cubic CdTe, neutral vacant Te site, 32-atom cell by DFT (PBE) => average displacement of first-nearest-neighbor atoms away from the defect site -0.090 Å, maximum change in position of a host atom 0.916 Å